First-principles data

Crystal  Space group  System  Theory  Remark  Result  experimental value
L12 PtAu3  Pm-3m  under uniaxial strain of +1% in the [111] direction  r2SCAN  -  volume per atom 17 Å³ per atom  -
Cs2HgS2  Pbam  biaxial ε∥ = +1.2%, (010) plane  PBEsol  -  volume per atom 37 Å³ per atom  -
boron nitride  F-43m  biaxial ε∥ = -2%, (001) plane  PBE+D4  -  lowest zone-center optical phonon frequency (negative if imaginary) 1076 1/cm; ⟨ε∞⟩ 4.574  unstrained BN (zincblende, F-43m): electronic permittivity 4.5
Ba2Zr2Co3O8  I4/mmm  -  LDA  doubtful: it includes the strain energy of another functional's geometry  formation energy -2.3 eV atom⁻¹  -